Simulation summary

1. near-interface O vacancy in Al$_2$O$_3$/4H-SiC(0001), a-Al$_2$O$_3$/4H-SiC(0001) Si-face, interface 1, 2.9 Å into the a-Al$_2$O$_3$, site bonded to 3 Al: r²SCAN (remark: one site in one model; includes a wider rearrangement of the stack; not converged with the cell's size; a lower structure may be missing; the same calculation in HSE06 missed its lab check) defect effective U parameter centered on charge state +1 -1.53 eV
2. Si dangling bond (backed by three N) near the interface of SiO2 on Si3N4 (model 2), in the amorphous Si$_3$N$_4$, 2.4 Å away from interface 2: r²SCAN (remark: one site in one model; the same calculation in HSE06 missed its lab check) defect effective U parameter centered on charge state 0 1.56 eV
3. interstitial H near the interface of SiO2 on Si0.5Ge0.5(001) strained to Si, 1.8 Å into the amorphous SiO2 from interface 1, bonded to 1 Si at charge +1, bonded to 1 Si at charge -1: HSE (remark: one site in one model; this method missed its lab check) defect effective U parameter centered on charge state 0 0.58 eV
4. +2 charge state of a peroxide created by self-trapping of holes in a-In-Ga-O (In-to-Ga ratio of 3 to 1), residing within a few Å of an O atom with states at the top of the valence band, original first shell: In at 2.01, 2.09 and 2.11 Å: HSE06 (relaxed in HSE06) (remark: a learned potential made the glass; not checked against measurements, and a related check on crystals missed; one site in one model) effective correlation energy U -0.75 eV
5. +2 charge state of a peroxide created by self-trapping of holes in a-In-Ga-O (In-to-Ga ratio of 1 to 2), localized within a few Å of an O site at the valence band maximum, originally coordinated by one Ga (1.95 Å) and two In (2.14, 2.23 Å): DD-PBE0 (remark: a learned potential made the glass; not checked against measurements, and a related check on crystals missed; a single hole may be bound too weakly; one site in one model) effective correlation energy U -0.50 eV
6. interstitial H near the interface of SiO2 on Si0.75Ge0.25(110) strained to Si, 0.1 Å into the Si0.75Ge0.25 from interface 2, bonded to 1 O at charge +1, bonded to 1 Si at charge -1: HSE (remark: one site in one model; its depth differs with its charge; this method missed its lab check) defect effective U parameter centered on charge state 0 -0.66 eV
7. O vacancy near the amorphous HfO$_2$/amorphous In$_3$GaZn$_2$O$_8$ interface, a-In$_3$GaZn$_2$O$_8$ side, 2.5 Å from interface 1, local coordination 3 In + 1 Zn: HSE (remark: one site in one model; a lower structure may be missing; this method missed its lab check) defect effective U parameter centered on charge state +1 -0.28 eV
8. interstitial O in amorphous In-Ga-Zn oxide (In:Ga:Zn = 1:2:1), at a site where it rests at charge 0 as a peroxide ion, with O bonded to Ga at 1.91 Å, Ga at 2.11 Å, and O bonded to Ga at 1.95 Å, Zn at 2.03 Å: HISS (remark: a learned potential made the glass; not checked against measurements, and a related check on crystals missed; a single hole may be bound too weakly; one site in one model; includes a lasting rearrangement of the glass) effective correlation energy U -1.24 eV
9. O vacancy near the amorphous Al$_2$O$_3$/amorphous InGaZnO$_4$ interface, interface 1, depth 5.1 Å into a-Al$_2$O$_3$, 4 aluminum neighbors: r²SCAN (remark: one site in one model; a nearby site is lower; a lower state of another sort isn't counted; a lower structure may be missing; the same calculation in HSE06 missed its lab check) defect effective U parameter centered on charge state +1 -0.14 eV
10. O-site N dopant in amorphous InGaZnO (In/Ga/Zn = 1/3/2), at an O position whose bonds measured 1.82 and 1.88 Å to Ga and 1.94 Å to Zn before the defect was introduced: HSE (remark: a learned potential made the glass; not checked against measurements, and a related check on crystals missed; a single hole may be bound too weakly; one site in one model) effective correlation energy U 0.24 eV
11. near-interface N dangling bond with three Ga back bonds for SiO$_2$ on polar-oriented Al$_{0.25}$Ga$_{0.75}$N, d = 1.1 Å into Al$_{0.25}$Ga$_{0.75}$N, interface 2: N-polar Al$_{0.25}$Ga$_{0.75}$N(000$\bar{1}$)/SiO$_2$: r²SCAN (remark: one site in one model; the defect moves or rebonds away from this site; not converged with the cell's size; the same calculation in HSE06 failed its lab check on Si and SiC) defect effective U parameter centered on charge state 0 2.12 eV
12. an O vacancy near the interface of orthorhombic Hf0.5Zr0.5O2(100) on amorphous SiO2, 5.8 Å into the amorphous SiO2 from interface 2, at a site bonded to 2 Si: HISS (remark: one site in one model; the same calculation in HSE06 missed its lab check) defect effective U parameter centered on charge state +1 -0.37 eV
13. Mo vacancy near the interface of h-BN on monolayer MoS2, 3.1 Å deep in single-layer MoS$_2$ (interface 2), S-coordinated site, CN = 6: TASK (remark: one site in one model; the carrier is trapped on other atoms nearby; not converged with the cell's size; a broken-symmetry spin state; the same calculation in HSE06 missed its lab check) defect effective U parameter centered on charge state +1 0.41 eV, defect effective U parameter centered on charge state 0 0.79 eV, defect effective U parameter centered on charge state -1 0.74 eV, defect effective U parameter centered on charge state -2 0.92 eV
14. O vacancy near the interface of the (001) face of monoclinic ZrO$_2$ on amorphous SiO$_2$, interface 1, depth 4.9 Å into a-SiO$_2$, 2 silicon neighbors: HISS (remark: one site in one model; the same calculation in HSE06 missed its lab check) defect effective U parameter centered on charge state +1 -0.79 eV
15. N vacancy in the near-interface region of Si$_3$N$_4$ on polar-face Al$_{0.25}$Ga$_{0.75}$N, interface 2, Al$_{0.25}$Ga$_{0.75}$N (000$\bar{1}$) (N face)/amorphous Si$_3$N$_4$, d = 3.7 Å into the Si$_3$N$_4$, site bonded to 3 Si atoms: r²SCAN (remark: one site in one model; includes a wider rearrangement of the stack; the carrier is trapped on other atoms nearby; not converged with the cell's size; the same calculation in HSE06 missed its lab check) defect effective U parameter centered on charge state +1 1.07 eV, defect effective U parameter centered on charge state 0 0.44 eV
16. an O vacancy near the interface of monoclinic HfO2(001) on amorphous SiO2, 3.4 Å into the amorphous SiO2 from interface 1, at a site bonded to 2 Si: TASK (remark: one site in one model; the same calculation in HSE06 missed its lab check) defect effective U parameter centered on charge state +1 -1.06 eV, defect effective U parameter centered on charge state 0 4.84 eV, defect effective U parameter centered on charge state -1 -0.05 eV